First-principles data

monoclinic InN4Sc3 (P21/m), uniaxial strain ε = +0.75% along [100]
functional: r2SCAN
longest distance from In to its first shell of neighbours: 2.356 Å
mean transverse strain: -0.155 %

orthorhombic AlAsGaIn2P3 (Pmm2), under an applied pressure of 3 GPa
functional: PBE
longest distance from In to its first shell of neighbours: 2.598 Å
change in volume: -4.099 %

orthorhombic As3GaIn4P2 (Imm2), biaxially strained by +2% in the (100) plane
functional: PBE
longest distance from In to its first shell of neighbours: 2.695 Å
strain normal to the (100) plane: -1.149 %

In2GeSiO7 (Cm), -1.5% biaxial strain in the (100) plane
functional: PBE
longest distance from In to its first shell of neighbours: 2.298 Å
strain normal to the (100) plane: 1.450 %

In3Ga5N8 (Pm), +1.5% biaxial strain in the (001) plane
functional: PBEsol
longest distance from In to its first shell of neighbours: 2.185 Å
strain normal to the (001) plane: -1.085 %

monoclinic AlInSe2 (Cm), uniaxial strain ε = +1% along [100]
functional: PBE+D3(BJ)
longest distance from In to its first shell of neighbours: 2.775 Å
mean transverse strain: -0.798 %

orthorhombic Au2In3Pd2Sn (Amm2), uniaxial strain ε = +1.2% along [001]
functional: LDA
longest distance from In to its first shell of neighbours: 3.069 Å
mean transverse strain: -0.492 %

monoclinic AlAs3In2 (Pm), uniaxial strain ε = -2.4% along [100]
functional: r2SCAN
longest distance from In to its first shell of neighbours: 2.646 Å
mean transverse strain: 0.655 %

orthorhombic InSn5 (F222), biaxially strained by -2% in the (001) plane
functional: PBE
longest distance from In to its first shell of neighbours: 3.163 Å
strain normal to the (001) plane: 1.841 %

monoclinic In2SeTe (Cm), biaxially strained by -2.4% in the (001) plane
functional: PBE+D3(BJ)
longest distance from In to its first shell of neighbours: 2.828 Å
strain normal to the (001) plane: 1.804 %

monoclinic In3N8Sc2Y3 (Cm), biaxially strained by +2% in the (010) plane
functional: r2SCAN
longest distance from In to its first shell of neighbours: 2.469 Å
strain normal to the (010) plane: -0.996 %

orthorhombic In2PtSr (Cmcm)
functional: PBE
longest distance from In to its first shell of neighbours: 3.635 Å

monoclinic As3In4Sb (Cm), uniaxial strain ε = +0.8% along [100]
functional: PBEsol
longest distance from In to its first shell of neighbours: 2.816 Å
mean transverse strain: -0.197 %

YSc2InN4 (Pmm2), -2% biaxial strain in the (001) plane
functional: r2SCAN
longest distance from In to its first shell of neighbours: 2.425 Å
strain normal to the (001) plane: 1.167 %

orthorhombic AlIn3N6Sc2 (Fmmm)
functional: r2SCAN
longest distance from In to its first shell of neighbours: 2.283 Å

Cu2InAlO4 (Imm2)
functional: PBEsol
longest distance from In to its first shell of neighbours: 2.193 Å

monoclinic AlInN8Sc6 (P2/m), uniaxial strain ε = +1% along [010]
functional: PBE
longest distance from In to its first shell of neighbours: 2.306 Å
mean transverse strain: -0.198 %

orthorhombic Au4CuIn2Sn (Pmm2), under an applied pressure of 4 GPa
functional: r2SCAN
longest distance from In to its first shell of neighbours: 3.611 Å
change in volume: -4.299 %

orthorhombic In4O4SSe (Pmmm), biaxially strained by -1% in the (001) plane
functional: PBEsol
longest distance from In to its first shell of neighbours: 2.228 Å
strain normal to the (001) plane: 0.839 %

monoclinic Al2Ga3InSb6 (Cm), uniaxial strain ε = -0.8% along [100]
functional: PBEsol
longest distance from In to its first shell of neighbours: 3.326 Å

orthorhombic BiIn5Sb4 (Imm2), biaxially strained by -1.5% in the (001) plane
functional: PBEsol
longest distance from In to its first shell of neighbours: 2.883 Å
strain normal to the (001) plane: 1.667 %

monoclinic BGaInSb3 (Cm), uniaxial strain ε = +1% along [010]
functional: PBE
longest distance from In to its first shell of neighbours: 2.864 Å
mean transverse strain: -0.197 %

orthorhombic In2N5Sc2Y (Imm2), biaxially strained by +1.6% in the (001) plane
functional: PBEsol
longest distance from In to its first shell of neighbours: 2.391 Å
strain normal to the (001) plane: -0.903 %

monoclinic Al3Ga3In2N8 (Cm), uniaxial strain ε = +0.5% along [001]
functional: PBE
longest distance from In to its first shell of neighbours: 2.157 Å
mean transverse strain: -0.131 %

In5Te3S2 (I4/mmm), -4.5% uniaxial strain along [100]
functional: PBEsol
remark: doubtful: the result may have an error that comes from the set-up or the analysis
longest distance from In to its first shell of neighbours: 3.014 Å

In4GaSb5 (Cm), +1.2% biaxial strain in the (001) plane
functional: PBE
longest distance from In to its first shell of neighbours: 2.899 Å
strain normal to the (001) plane: -1.011 %

InGaNAs (Pm), +1% biaxial strain in the (001) plane
functional: PBE
longest distance from In to its first shell of neighbours: 2.517 Å
strain normal to the (001) plane: -0.563 %

Al5InGa2Sb2As6 (Pm), -2% uniaxial strain along [010]
functional: PBEsol
longest distance from In to its first shell of neighbours: 2.774 Å
mean transverse strain: 0.511 %

Sc2In2Al3N7 (Cm), -0.75% biaxial strain in the (001) plane
functional: PBEsol
longest distance from In to its first shell of neighbours: 2.337 Å
strain normal to the (001) plane: 0.503 %

orthorhombic AsIn6P5 (C222), biaxially strained by -2.4% in the (001) plane
functional: r2SCAN
longest distance from In to its first shell of neighbours: 2.604 Å
strain normal to the (001) plane: 2.562 %

monoclinic Au10BiIn (C2), biaxially strained by -1.5% in the (100) plane
functional: PBEsol
longest distance from In to its first shell of neighbours: 2.997 Å
strain normal to the (100) plane: 1.903 %

thortveitite-type In2Ge2O7 (C2/m), -1.6% uniaxial strain along [100]
functional: PBE
longest distance from In to its first shell of neighbours: 2.225 Å
mean transverse strain: 0.622 %